DFT results

Compound	Symmetry	System	Method	Remark	Result
penetration of atomic nitrogen into the silicon-terminated (112) surface of tetragonal-phase WSi2	-	nitrogen at 1.2 atoms per nm², moving from its lowest energy minimum at depths up to 2.15 Å to its lowest at depths of 2.15 to 4.3 Å	RPBE on rescaled rev-vdW-DF2 geometries	not checked against measurements; not the effective barrier, as the route passes a lower minimum that would trap the atom	energy of the saddle point relative to the starting site, without zero-point energy 1.17 eV
WO2(OH)-OWO2OH (WO3 cluster model) + HF + H3O⁺ at TS1 of aqueous W-O bond cleavage	-	3 further explicit waters, etchant at 1 mol/L, its parts already together, a path on which the metal first binds the new group; at this point: W-F forms and H transfer	B3LYP-D4/C-PCM	-	absolute value of the imaginary frequency 58 cm^-1
theta-Al2O3	-	silicon–vacancy defect pair (Si_Al–v_O), charge 0, spin 1/2, on the Al site with 4 O at a mean 1.77 Å and the O site with 3 Al at a mean 1.79 Å, about C1 symmetry, nucleus: Al with 3 O at 1.81 to 1.87 Å and 1 Si at 2.45 Å, 2.99 Å from the atom with the most spin	PBEsol on HSE06 geometries	-	²⁷Al quadrupolar coupling constant -7.16 MHz; spin density integrated over the atom's Voronoi cell 0.210 electrons
otherwise clean 2×1-reconstructed Si(001) under an in-plane strain of +3.0%	-	reaction SiH3* → SiH2* + H* (decomposition of an adsorbed fragment; the group's H moves to a surface Si atom that is two bonds from its site) at the two atoms of one dimer (Si-SiH3 and Si-H), 2.51 nm² slab cell	HSE06-D3(BJ)//r²SCAN+rVV10	not checked against measurements; a bare dimer is flat rather than buckled in some state; its electronic state is in doubt; on this stretched face a flat dimer may be lower	E_rxn 0.52 eV
amorphous Ga-Zn oxide (Ga:Zn = 2:1)	-	O atom (neighbours Ga at 1.81 Å (which has 4 O), Ga at 1.85 Å (4 O), Ga at 2.17 Å (4 O); 2.59 Å from the defect) at an O vacancy with one H 2.6 Å away (charge -1; as H on metal; the missing O was bonded to 3 Ga; the metals nearest to the vacant site are Ga at 1.4 Å, Ga at 1.6 Å, Ga at 2.2 Å, Ga at 3.4 Å and Zn at 3.4 Å)	LAK on r²SCAN geometries	such values missed their lab check; a learned potential made the glass; metals trap two of the electrons	C_Q (e²qQ/h) of ¹⁷O -5.26 MHz; quadrupolar asymmetry parameter ηQ 0.85
amorphous-phase In2O3	-	O atom (bonded to 4 In; 3.61 Å from the defect) at interstitial H (charge -1; as H on metal; nearest metals In at 1.7 Å, In at 3.1 Å, In at 3.1 Å, In at 3.2 Å and In at 3.5 Å)	HSE06 on r²SCAN geometries	such values missed their lab check; a learned potential made the glass; usually not the lowest form at this charge; includes a lasting rearrangement of the glass; the sign means little, as η is near 1	C_Q (e²qQ/h) of ¹⁷O -2.19 MHz
polar orthorhombic (Pca21) Hf0.5Zr0.5O2 with Sn on 6.25% of the cation sites	-	polar-phase (111) in-plane lattice, ε∥ = 0%, this phase in its lowest-energy epitaxial orientation, single quasirandom Hf15Zr15Sn2O64 supercell	LDA	not checked against measurements	shortest pseudocubic lattice parameter 4.994 Å; intermediate pseudocubic lattice constant 5.014 Å; largest pseudocubic lattice parameter 5.202 Å
amorphous multicomponent oxide with In, Ga and Zn cations in a mole ratio of 1:4:1	-	O atom (bonded to 1 In and 3 Ga; to 1 In and 2 Ga without the defect; 3.20 Å from the defect) at an O vacancy holding one H (charge +1; as H on metal; the missing O was bonded to 2 Ga; nearest metals Ga at 1.8 Å, Ga at 2.4 Å, Zn at 2.7 Å, Ga at 2.9 Å and Zn at 3.0 Å)	r2SCAN	not checked against measurements; a learned potential made the glass; without the cell's charged background, about 0.2 eV higher per unit of positive charge; with the core hole its sign may differ	ΔEB(O 1s, initial state) with respect to the pristine-film O average 0.20 eV; initial-state O 1s core-level binding energy shift relative to the same atom in the defect-free structure 0.14 eV
Hf at one N site 4.8 Å deep in the N-terminated ε-TaN(10-11) slab	-	off-site relaxation of Hf	rev-vdW-DF2	metastable, as a structure with a displaced host atom lies over 1 eV lower	height h of Hf above the top atoms of the bare surface -4.49 Å; Hf displacement from the ideal lattice site 0.95 Å; Hf–N nearest-neighbour distance 2.28 Å; Hf–Ta nearest-neighbour distance 2.34 Å; Bader charge of the hafnium atom 0.42 e; largest shift in a host atom's position 0.72 Å
gaseous Ru(SiClF2)Cl3	-	-	PBE0-D3(BJ)//ωB97X-D3(BJ)	-	triplet energy relative to the singlet state 0.0 kJ mol⁻¹
amorphous multicomponent oxide with In, Ga and Zn cations in a mole ratio of 1:3:6	-	H atom (neighbours Zn at 1.69 Å (which has 2 O), Zn at 1.79 Å (3 O); nearest O at 2.52 and 2.61 Å) at an O vacancy with one H 2.9 Å away (charge -1; as H on metal; the missing O was bonded to 1 Ga and 3 Zn; the metals nearest to the vacant site are Zn at 1.7 Å, Ga at 1.7 Å, Zn at 1.7 Å, Zn at 2.6 Å and Zn at 2.9 Å)	r2SCAN	such values missed their lab check, which had only other elements; a learned potential made the glass; metals trap two of the electrons, and in HSE06 such forms are almost never as stable as charge +1	C_Q(²H) -0.037 MHz; quadrupolar asymmetry parameter ηQ 0.80
ZrHfO4	Cmmm	calcium replacing zirconium	DD-RSH-CAM	-	ε(2+/+) − Ev 0.86 eV; Ec − ε(2+/+) 5.66 eV; ε(+/-) − Ev 1.36 eV; Ec − ε(+/-) 5.16 eV; ε(-/2-) − Ev 1.64 eV; Ec − ε(-/2-) 4.88 eV
CH3CHCH2(ads) → CH2CHCH2(ads) + H(ads) on Si-terminated PtSi(011), axes b < a < c, at an Pt precoverage of 12.7 nm⁻²	-	simulation cell of 1.58 nm² in the surface plane	rev-vdW-DF2	this method missed its lab check on clean surfaces' barriers; the surface itself rearranges; the layer rearranges into a lower form than its reference; the layer has a lower arrangement that the search missed; counts from the reactant's rearranged layer; the layer is metastable	Ea from the adsorbed reactant 0.71 eV
reaction of aqueous H3PO4 with Ga(OH)2(H2O)-OZn(OH)(H2O)2 (a model cluster for oxides of In, Ga, Zn or Sn, including IGZO and ITO) that breaks the Ga-O bond	-	explicit solvation by 3 extra H2O, etchant conc. 1 M, alternate mechanism to the lowest found, via initial addition of the new ligand to the metal	ωB97M-V/SMD//B3LYP-D4	this method missed its lab check; the metal has fewer neighbors than in many solids, so may react far more easily than its film; the metal may hold too few waters; ωB97M-V's barriers on metals are below measured ones; forms with a further bridge, which can be much lower, were left out	maximum Gibbs energy rise from the reactants or any minimum to a later transition state at 25 °C 52.4 kJ mol⁻¹
additional rhodium atom in the amorphous Al3O3N matrix	-	total charge +1, sample mean over the set of cells	PBEsol on r²SCAN geometries	not checked against measurements; a learned potential made the glass	overall barrier to travel 10 Å from the most stable position 2.58 eV
GaN	-	indium–magnesium defect pair (In_Ga–Mg_Ga), charge state 0, total spin 1/2, approximate point group C1	r²SCAN on HSE06 geometries	may not be the lowest state of this charge; the cell is far too small for this state; sensitive to the k-mesh	total gallium spin population -0.04 electrons; total indium spin population 0.00 electrons; total magnesium spin population 0.00 electrons; total nitrogen spin population 1.04 electrons